Calculated properties

a (100)-oriented Sc4TiO4Se4 surface (space group C2/m, No. 12) (6.6 Å thin film) was studied in HSE12s, where its computed band gap equals 0.00 eV.

Within LDA, Ti2NbPd (space group P4/mmm, No. 123) is found to have a computed band gap of 0.00 eV.

Within HISS, Ru6GaGe (space group P-6m2, No. 187) is found to have a computed band gap of 0.00 eV.

Within r²SCAN, the (100) surface of HgZnSe2 (space group Pna21) (7.2 Å film) is found to have a computed band gap of 1.40 eV.

The (110) surface of BSi2P (space group I-42d) (5.3 Å film) was studied in HSE12s (remark: doubtful: the k-mesh, or the interpolation on it, may be too coarse), where its computed band gap equals 0.00 eV.

MnCoFe6Pt2Ni6 (space group Cm) was studied in r²SCAN, where its computed band gap equals 0.00 eV.

Within HSEsol, the (101) surface of Rh5Cu (space group P4/mmm) (10.4 Å film) is found to have a computed band gap of 0.00 eV.

Within B3PW91, MgAlGaTe4 (space group C2, No. 5) is found to have a computed band gap of 2.69 eV.

ordered In0.75Ga0.25As0.25P0.25Sb0.5 (space group Amm2, No. 38) was studied in GAM, where its computed band gap equals 0.00 eV.

a (010)-oriented ordered ZnS0.6Se0.4 surface (space group Imm2, No. 44) (9.7 Å thin film) was studied in PBEsol, where its computed band gap equals 1.95 eV.

The (11-20) surface of V2CGe (space group P63/mmc) (7.4 Å film) was studied in HSE06, where its computed band gap equals 0.00 eV. Experiment gives bulk V2CGe (MAX phase, P63/mmc) a band gap of 0 eV (a metal, no gap).

Within r2SCAN+SOC, a (11-20)-oriented BaYZn2Ge2 surface (space group P-3m1, No. 164) (4.2 Å thin film) is found to have a computed band gap of 0.00 eV.

a (100)-oriented CsRbOsO4 surface (space group I-4, No. 82) (13.2 Å thin film) was studied in PBEsol, where its computed band gap equals 1.11 eV.

Within HSE06, a (100)-oriented Ba2HgAsBi surface (space group Cmc21, No. 36) (4.8 Å thin film) is found to have a computed band gap of 1.07 eV.

Within PBE0, Rb2CuAuI2Br4 (space group Fmmm, No. 69) is found to have a computed band gap of 1.92 eV.

Within HSE06, ordered SnSi1.5Ge0.5C2 (space group Imm2, No. 44) is found to have a computed band gap of 0.00 eV.